Calculations on the calcium cyanamide(11-20) surface (R-3m) (7.4 Å film) with DFT-LDA yield an ionization energy of 4.77 eV.
Calculations on a sheet of ScGeBiTe4 (R3m) (1 layer) with HSE06 hybrid DFT (remark: doubtful) yield an ionization energy of 4.87 eV.
Calculations on the cadmium metastannate(100) surface (C2/m) (5.8 Å film) with optB88-vdW yield an ionization energy of 7.09 eV.
Calculations on the La2SO6(001) surface (C2/c) (15.9 Å film) with DFT (PBEsol) yield an ionization energy of 4.90 eV.
Calculations on a freestanding sheet of Hf2ZrS4Te2 (C2/m) (2 layers) with r²SCAN+D3(BJ) yield an ionization energy of 5.78 eV.
Calculations on the (11-20) surface of Li2NbBiO6 (R-3) (5.3 Å film) with DFT (PBE) yield an ionization energy of 6.74 eV.
With r2SCAN meta-GGA, we obtain for a freestanding sheet of gallium selenide an ionization energy of 5.81 eV.
With DFT-LDA, we obtain for a freestanding sheet of YScCl6 (R3) (1 layer) an ionization energy of 8.40 eV.
With DFT (PBE), we obtain for the (001) surface of ZnTa2O6 (C2) (17.5 Å film) an ionization energy of 6.00 eV.
Calculations on the CoAlO3(0001) surface (R-3) (4.3 Å film) with DFT (PBEsol) yield an ionization energy of 3.89 eV.
With DFT (PBEsol), we obtain for the thortveitite-type cadmium pyrovanadate(110) surface (10.9 Å film) an ionization energy of 7.24 eV.
Calculations on a freestanding sheet of Hf3SnSe2S6 (C2/m) (1 layer) with r²SCAN+D3(BJ) yield an ionization energy of 6.57 eV.
With DFT (PBEsol), we obtain for the pyrite-type nickel disulfide(110) surface (3.9 Å film) an ionization energy of 5.47 eV.
Calculations on a freestanding sheet of SnGeBi3SbSe8 with DFT-LDA (remark: doubtful) yield an ionization energy of 5.64 eV.
With r2SCAN meta-GGA, we obtain for the (11-20) surface of CdZnO2 (P3m1) (10.1 Å film) an ionization energy of 5.79 eV.
With DFT-LDA, we obtain for a thin film exposing the (0001) face of Rb3Bi (about 12 Å thick, with K for the outermost Rb) an ionization energy of 2.60 eV.